Simulation summary

Formula; Space group; System; Theory; Remark; Result
Zr2RuPt3Si4; P-4m2, #115; Sc substitutional on Zr (ScZr), 1 of 8 replaced; r2SCAN; -; N(E) within ~0.4 eV of EF 0.345 states/eV per atom
Ba2Pd4ZnAs3; P-4m2, #115; -; r2SCAN+SOC; -; N(E) within ~0.4 eV of EF 0.477 states/eV per atom
TaW3S7Se; Cm, #8; neutral S self-interstitial (S(i)), 24-atom simulation cell; rVV10; doubtful: the average over energy may be far from the value at the Fermi level itself, and can even change the other way; N(E) within ~0.4 eV of EF 0.247 states/eV per atom
In2HgTe2; P-1, #2; neutral Te-on-In antisite defect (TeIn) (next to 6 Te), 30-atom simulation cell; r2SCAN; -; N(E) within ~0.4 eV of EF 0.343 states/eV per atom
TiWCr2N2; P4mm, #99; C substitutional on N (CN) (next to 1 Cr, 1 Ti and 4 W), 1 of 8 replaced; MS0; -; N(E) within ~0.4 eV of EF 0.392 states/eV per atom
ordered Ba0.75Sr0.25; Cmcm, #63; neutral missing Ba atom (VBa) (next to 8 Ba), 32-atom simulation cell; r2SCAN; -; N(E) within ~0.4 eV of EF 1.511 states/eV per atom
Sc5Ge3; P6_3/mcm, #193; Ta substitutional on Ge (TaGe), 1 of 12 replaced; GAM; -; N(E) within ~0.4 eV of EF 0.852 states/eV per atom
DyAgCu4; F-43m, #216; -; PBEsol+SOC; -; "N(E) within ~0.4 eV of EF 1.216 states/eV per atom; highest spin moment of any atom 4.610 μ_B; largest orbital moment magnitude on any atom 2.759 μ_B"
Nb3Rh; Pm-3n; Ni substituting for Rh, 1 in 8; HSE06; -; N(E) within ~0.4 eV of EF 0.598 states/eV per atom
Zr5Te6; P-3m1, #164; Mg substitutional on Zr (MgZr) (site 1 of 4), 1 of 15 replaced; SOGGA11; -; N(E) within ~0.4 eV of EF 0.691 states/eV per atom
Y2Pt2Bi; P4/mbm, #127; neutral missing Y atom (VY), 30-atom simulation cell; r2SCAN+SOC; -; N(E) within ~0.4 eV of EF 0.430 states/eV per atom
Y3Si4; Cmcm; Ga substituting for Si (next to 3 Si and 6 Y), 12.5% Ga; PBEsol; -; N(E) within ~0.4 eV of EF 0.462 states/eV per atom